GaP:Zn (F-43m, N_Zn = 3.9×10²⁰ cm⁻³, 1.56% of Ga sites), periodic array of neutral dopants, at the undoped r2SCAN lattice, no spin-orbit coupling; TASK on r2SCAN geometries (remark: the same calculation in HSE06 missed its lab check); computed change in the band gap on doping (between the host-like band edges) -0.033 eV
β-Ga2O3 (space group C2/m) doped with 3.2×10²¹ cm⁻³ V (8.33% substitution on the Ga sublattice), periodic array of neutral dopants, site beside 6 O, at the undoped r2SCAN lattice, no spin-orbit coupling; LAK on r2SCAN geometries (remark: not checked against measurements; other states lie between the host-like edges); computed change in the band gap on doping (between the host-like band edges) 0.250 eV
Mo-site-doped 2H-MoTe2 (P63/mmc) with an atomic ratio W/(Mo + W) of 4.17% (5.4×10²⁰ cm⁻³), bulk layered crystal, periodic array of neutral dopants, at the undoped r2SCAN+rVV10 lattice, no spin-orbit coupling; HSE06 on r2SCAN+rVV10 geometries (remark: this method missed its lab check); computed change in the band gap on doping (between the host-like band edges) 0.004 eV
MgZnO2 (Pmc21) with 6.25% of the Mg sites occupied by Hf (1.3×10²¹ cm⁻³), ordered alloy, periodic array of neutral dopants, at the undoped r2SCAN lattice, no spin-orbit coupling; LAK on r2SCAN geometries (remark: the same calculation in HSE06 missed its lab check); computed change in the band gap on doping (between the host-like band edges) -0.057 eV
AlP (F-43m) with 6.25% of the P atoms replaced by Te (1.5×10²¹ cm⁻³), periodic array of neutral dopants, at the undoped r2SCAN lattice, no spin-orbit coupling; r²SCAN (remark: the same calculation in HSE06 missed its lab check); computed change in the band gap on doping (between the host-like band edges) -0.029 eV
InGaZnO4 (R3m) with La on 11.1% of the In sites (1.4×10²¹ cm⁻³), crystal with Ga and Zn in separate layers, periodic array of neutral dopants, at the undoped r2SCAN lattice, no spin-orbit coupling; HSE06 on r2SCAN geometries (remark: this method missed its lab check); computed change in the band gap on doping (between the host-like band edges) 0.158 eV
InSb:Mg (F-43m, N_Mg = 2.3×10²⁰ cm⁻³, 1.56% of In sites), periodic array of neutral dopants, at the undoped r2SCAN+rVV10 lattice, no spin-orbit coupling; TASK on r2SCAN geometries (remark: the same calculation in HSE06 missed its lab check); computed change in the band gap on doping (between the host-like band edges) 0.037 eV
heavily Be-doped GaAlAs2 (P-4m2) with 6.25% substitution on the Ga sublattice (6.8×10²⁰ cm⁻³), ordered alloy, periodic array of neutral dopants, at the undoped r2SCAN lattice, no spin-orbit coupling; r²SCAN (remark: the same calculation in HSE06 missed its lab check); computed change in the band gap on doping (between the host-like band edges) 0.023 eV
4H-SiC (P63mc) with Pb on 1.56% of the Si sites (7.6×10²⁰ cm⁻³), periodic array of neutral dopants, site beside 4 C (hexagonal), at the undoped r2SCAN lattice, site symmetry 3m, no spin-orbit coupling; TASK on r2SCAN geometries (remark: the same calculation in HSE06 missed its lab check; another form is close in energy, and other methods may prefer it); computed change in the band gap on doping (between the host-like band edges) -0.012 eV
2H-WSe2 (P63/mmc) with S on 1% of the Se sites (3.2×10²⁰ cm⁻³), bulk layered crystal, periodic array of neutral dopants, at the undoped r2SCAN+rVV10 lattice, no spin-orbit coupling; TASK on r2SCAN+rVV10 geometries (remark: the same calculation in HSE06 missed its lab check); computed change in the band gap on doping (between the host-like band edges) 0.001 eV
heavily Pb-doped Si3Ge (P-4m2) with 1.04% substitution on the Si sublattice (3.8×10²⁰ cm⁻³), ordered alloy, periodic array of neutral dopants, site beside 2 Si and 2 Ge, at the undoped r2SCAN lattice, site symmetry mm2, no spin-orbit coupling; TASK on r2SCAN geometries (remark: the same calculation in HSE06 missed its lab check; another form is close in energy, and other methods may prefer it); computed change in the band gap on doping (between the host-like band edges) -0.034 eV
diamond (space group Fd-3m) doped with 3.12 at.% substitutional silicon on carbon sites (5.5×10²¹ atoms/cm³), periodic array of neutral dopants, at the undoped r2SCAN lattice, no spin-orbit coupling; TASK on r2SCAN geometries (remark: the same calculation in HSE06 missed its lab check); computed change in the band gap on doping (between the host-like band edges) -0.266 eV
GaSb:Ca (F-43m, N_Ca = 5.5×10²⁰ cm⁻³, 3.12% of Ga sites), periodic array of neutral dopants, at the undoped r2SCAN+rVV10 lattice, site symmetry 3m, no spin-orbit coupling; LAK on r2SCAN geometries (remark: the same calculation in HSE06 missed its lab check; another form is close in energy, and other methods may prefer it); computed change in the band gap on doping (between the host-like band edges) -0.059 eV
heavily C-doped InAlP2 (P-4m2) with 6.25% substitution on the Al sublattice (6.8×10²⁰ cm⁻³), ordered alloy, periodic array of neutral dopants, at the undoped r2SCAN lattice, site symmetry m, no spin-orbit coupling; TASK on r2SCAN geometries (remark: not checked against measurements; another form is close in energy, and other methods may prefer it; other states lie between the host-like edges; the band edge that is followed isn't the host's outermost in this method); computed change in the band gap on doping (between the host-like band edges) 0.012 eV
AlAs:S (F-43m, N_S = 6.8×10²⁰ cm⁻³, 3.12% of As sites), periodic array of neutral dopants, at the undoped r2SCAN lattice, no spin-orbit coupling; LAK on r2SCAN geometries (remark: the same calculation in HSE06 missed its lab check); computed change in the band gap on doping (between the host-like band edges) 0.014 eV
crystalline germanium (Fd-3m) doped to 1.4×10²¹ cm⁻³ with substitutional titanium (3.12 atomic percent), periodic array of neutral dopants, at the undoped r2SCAN lattice, no spin-orbit coupling, conduction band edge taken at L; LAK on r2SCAN geometries (remark: the same calculation in HSE06 missed its lab check; other states lie between the host-like edges); computed change in the band gap on doping (between the host-like band edges) 0.367 eV
Zr-doped Zn2SnO4 (P4122) with 6.25% of the Sn sites substituted (7.7×10²⁰ cm⁻³), periodic array of neutral dopants, at the undoped r2SCAN lattice, no spin-orbit coupling; LAK on r2SCAN geometries (remark: the same calculation in HSE06 missed its lab check); computed change in the band gap on doping (between the host-like band edges) 0.087 eV